Crystal & System & Functional & Remark & Result \\
\hline
H-covered Si(001)-2×1 & band of the scissor of SiH2 bonded to two Si (2 modes per cell) at the reacting site before the step H* + H* → H2(g) (with both atoms from the first of two neighbouring top atoms that aren't dimerised (SiH-H and SiH-H); each site atom also has an outer H), 2.4 nm² cell & r2SCAN+rVV10 & - & harmonic wavenumber of the band's lowest mode 902 cm-1; harmonic wavenumber of the band's highest mode 921 cm-1; harmonic wavenumber (as seen by a field normal to the surface) 921 cm-1; harmonic wavenumber (as seen by a field parallel to the surface) 902 cm-1 \\
SiO$_2$(101) (α-cristobalite, 4.9 single silanols/nm²) & band of the bend of OH bonded to Hf (2 modes per cell) at the reacting site before the step Hf-O-H* + SiH3(NiPr2) → Hf-O-SiH3* + HNiPr2 (earlier: HfCl4 binds at O-H and loses Cl as HCl, then H2O replaces the grafted group's Cl with OH, releasing HCl (three times)), supercell cross-section 1.6 nm² & r2SCAN+rVV10 & such values missed their lab check in r2SCAN+rVV10; less sure, as it couples to atoms that were held & harmonic wavenumber of the band's lowest mode 625 cm-1; harmonic wavenumber of the band's highest mode 653 cm-1 \\
(0001) surface of β-Si$_3$N$_4$ bearing 6.0 NH$_2$ and 6.0 NH per square nanometer & band of the scissor of NH2 bonded to Si (3 modes per cell) at the reacting site before the step N-H* + Hf(OMe)4 → N-Hf(OMe)3* + MeOH, supercell cross-section 1.5 nm² & r2SCAN+rVV10 & such values missed their lab check in r2SCAN+rVV10 & harmonic wavenumber of the band's lowest mode 1523 cm-1; harmonic wavenumber of the band's highest mode 1533 cm-1; harmonic wavenumber (as seen by a field normal to the surface) 1533 cm-1; harmonic wavenumber (as seen by a field parallel to the surface) 1525 cm-1 \\
(110)-oriented germanium with hydrogen surface termination outside the reaction site & band of the bend of GeH bonded to three Ge (2 modes per cell) at the reacting site before the step AsH3(g) → AsH2* + H* (at two bonded surface atoms (bare Ge and bare Ge)), supercell cross-section 1.4 nm² & r2SCAN+rVV10 & - & harmonic wavenumber of the band's lowest mode 566 cm-1; harmonic wavenumber of the band's highest mode 580 cm-1 \\
hydroxylated alpha-Al$_2$O$_3$ (0001) carrying 15.3 × 10¹⁴ bridging OH/cm² & band of the bend of OH bonded to two Al (the highest in wavenumber of 3 such; 5 modes per cell) at the reacting site before the step O-H* + MoF6 → O-MoF5* + HF, supercell cross-section 1.4 nm² & r2SCAN+rVV10 & such values missed their lab check in r2SCAN+rVV10 & harmonic wavenumber of the band's lowest mode 887 cm-1; harmonic wavenumber of the band's highest mode 969 cm-1 \\
aminated monoclinic HfO2(001), with 3.8 bridging NH2 and 3.8 bridging OH per nm² & band of the antisymmetric Hf-O stretch of OH bonded to two Hf (mixed with the skeletal bend at Hf bonded to N and six O; 4 modes per cell), supercell cross-section 1.1 nm² & r2SCAN+rVV10 & such values missed their lab check in r2SCAN+rVV10; less sure, as it couples to atoms that were held & harmonic wavenumber of the band's lowest mode 523 cm-1; harmonic wavenumber of the band's highest mode 540 cm-1 \\